{"formula": "low-density amorphous InGaZnO₄ (5.53 g/cm³)", "case": "O atom (bonded to 1 In, 1 Ga and 1 Zn at 1.84 to 2.07 Å), quenched structure 8, no defects", "xc": "LAK on r2SCAN geometries", "remark": "such values missed their lab check; a learned potential made the glass", "¹⁷O QCC (C_Q) [MHz]": 4.81}
{"formula": "HCl adsorbed on α-cristobalite SiO₂(101) with 4.9 Cl per nm²", "case": "molecular adsorption, coverage 0.61 nm⁻²", "xc": "r2SCAN+rVV10", "E_def,surf [eV]": 0.03, "adsorbate distortion energy [eV]": 0.00, "interaction energy of adsorbate and substrate frozen in their adsorbed geometries [eV]": -0.22, "nonlocal dispersion component of E_ads [eV]": -0.13, "ΔE_ZPE on adsorption [eV]": 0.03, "maximum harmonic frequency of the adsorbate [cm-1]": 2857}